First-principles data

We ran DFT-HSE06 on TiNiGe2 (P4/nmm) and found that its calculated bandgap is 0.00 eV.